amorphous SiO2 surface with an OH density of 4.1 nm⁻², reaction [C4H9O3P]H* + HfCp2Me2 → [C4H9O3P]Hf(C5H5)2Me* + CH4 (HfCp2Me2 = bis(cyclopentadienyl)dimethylhafnium) at a full inhibitor layer of butylphosphonic acid (bound by BuPO3H2 + OH* → PC4H10O3* + H2O; 3.4 per nm²), less one molecule per cell,, A = 1.45 nm², P = 10 Pa by transition-state theory on HSE06-D3(BJ)//r2SCAN+rVV10 (remark: not checked against measurements; one patch of a glass that a learned potential made; the slab has a lower form; with estimated vibrations) => log₁₀ of the net reaction rate per surface site (s⁻¹) at 150 °C, side reactions ignored -1.2, log₁₀ of the net reaction rate per surface site (s⁻¹) at 250 °C, side reactions ignored -1.4, log₁₀ of the net reaction rate per surface site (s⁻¹) at 350 °C, side reactions ignored -1.5
amorphous Si3N4 surface with 4.3 NH2 nm⁻² and 4.3 NH nm⁻², reaction N-H* + Mo(MeCp)(CO)2(NO) → N-Mo(CO)2(NO)* + MeCpH (Mo(MeCp)(CO)2(NO) = dicarbonyl(methylcyclopentadienyl)(nitrosyl)molybdenum), A = 1.16 nm², P = 10 Pa by transition-state theory on optB88-vdW//r2SCAN+rVV10 (remark: r2SCAN+rVV10 missed its lab check on sticking probabilities; its edge-sharing tetrahedra may be unusually reactive; one patch of a glass that a learned potential made; the slab has a lower form; with estimated vibrations) => log₁₀ of the net reaction rate per surface site (s⁻¹) at 150 °C, side reactions ignored -7.1, log₁₀ of the net reaction rate per surface site (s⁻¹) at 250 °C, side reactions ignored -6.2, log₁₀ of the net reaction rate per surface site (s⁻¹) at 350 °C, side reactions ignored -5.5, log₁₀ of the net reaction rate per surface site (s⁻¹) at 450 °C, side reactions ignored -5.1